DFT results

Ag2S in Cmcm (no spin) was studied in r2SCAN+rVV10, where its bulk modulus B_0 equals 46 GPa.

FeCo2 in P-3m1 was studied in r²SCAN, where its bulk modulus B_0 equals 201 GPa.

Ti6Mo2Mn11 in P-6m2 was studied in r²SCAN, where its bulk modulus B_0 equals 99 GPa.

MgMnPd2 in Pmma was studied in r²SCAN, where its bulk modulus B_0 equals 117 GPa.

Within r2SCAN+U, Cu3MgSi4O12 in P2/m is found to have a bulk modulus B_0 of 46 GPa.

ramsdellite MnO2 was studied in r²SCAN, where its bulk modulus B_0 equals 154 GPa. Experiment gives MnO2 (phase not stated) a bulk modulus of 340 GPa (polycrystal, adiabatic, Birch-Murnaghan fit, initial density 4.31 g/cm3, shock-wave Hugoniot).

AlPO4 in P-4m2 was studied in r²SCAN, where its bulk modulus B_0 equals 127 GPa. When AlPO4 (phase not stated) is measured, the bulk modulus is 36 GPa.

Within r²SCAN, Zr4W4Re5 in C2/m is found to have a bulk modulus B_0 of 255 GPa.

FeS in P321 was studied in r²SCAN, where its bulk modulus B_0 equals 94 GPa. Experiment gives FeS (troilite) a bulk modulus of 82 GPa (single crystal, isothermal, diamond-anvil XRD).

Ba3Fe4Zn2As4P2 in I4/mmm was studied in r²SCAN, where its bulk modulus B_0 equals 61 GPa.

Within r²SCAN, Na3In2 in P4_132 is found to have a bulk modulus B_0 of 22 GPa.

K2CuMn2(SeH)Se3 in Aem2 was studied in r²SCAN, where its bulk modulus B_0 equals 25 GPa.